{"compound": "Mn3Ni5", "space_group": "#229", "method": "PET-OMat-S (machine-learned potential)", "remark": "without LO-TO splitting", "maximum zone-center phonon frequency (no LO-TO splitting) [1/cm]": 288}
{"compound": "GeNbAsO6", "space_group": "#149", "method": "MACE-MPA-0 (machine-learned potential)", "lowest zone-center optical phonon frequency (negative if imaginary) [1/cm]": -122.5}
{"compound": "Ba2ZrTiO6", "space_group": "#123", "system": "-1% [110] uniaxial strain", "method": "GGA-PBEsol", "calculated Eg (direct) [eV]": 2.358}
{"compound": "In2PAs", "space_group": "#115", "system": "(110) biaxial strain, ε∥ = +1.6%, ε⊥ = 0", "method": "PET-MAD-S 1.6+D3(BJ) (machine-learned potential)", "lowest zone-center optical phonon frequency (negative if imaginary) [1/cm]": 63.26}
{"compound": "KBiZr2O6", "space_group": "Pmm2", "method": "PBE0@PBE", "calculated band gap Eg [eV]": 5.51}
{"compound": "B2NP", "space_group": "#160", "method": "PET-MAD-S 1.6 (machine-learned potential)", "bulk elastic modulus [GPa]": 227}
{"compound": "Mg2Cd2TeSe3", "space_group": "#160", "method": "PET-OMat-S (machine-learned potential)", "Hill-averaged shear modulus GH [GPa]": 14.52, "Young's modulus (Voigt–Reuss–Hill average) [GPa]": 38.98, "C11 [GPa]": 64.21, "C12 [GPa]": 31.34, "C13 [GPa]": 27.51, "C33 [GPa]": 70.19}
{"compound": "ScVC2", "space_group": "#166", "method": "PET-MAD-S 1.6 (machine-learned potential)", "lowest zone-center optical phonon frequency (negative if imaginary) [1/cm]": 130.8}
{"compound": "titanium dioxide (anatase)", "system": "-1.5% [001] uniaxial strain", "method": "GGA-PBE", "lowest zone-center optical phonon frequency (negative if imaginary) [1/cm]": 112.1, "relative permittivity εr (electronic contribution, averaged over directions)": 6.728, "mean long-wavelength refractive index": 2.594, "refractive index difference ne − no": -0.103, "experimental value": "unstrained TiO2 (anatase, I41/amd): electronic permittivity = 6.25 (single crystal, from square of refractive index), refractive index = 2.5612 (at 589.3 nm), size of the birefringence = 0.073 (at 589 nm, uniaxial negative)"}
{"compound": "Ti3SnS8", "space_group": "#115", "method": "GGA-PBE", "mean atomic volume [Å3/atom]": 19.5}
{"compound": "hcp nickel", "space_group": "#194", "method": "MEAM (force field)", "Debye temperature from elastic constants [K]": 487.4, "experimental value": "Ni (fcc, Fm-3m): Debye temperature = 375 K"}
{"compound": "HfZrO4 (HZO)", "space_group": "#59", "system": "under biaxial strain of +0.75% in the (001) plane", "method": "GGA-PBEsol", "calculated band gap Eg [eV]": 4.02}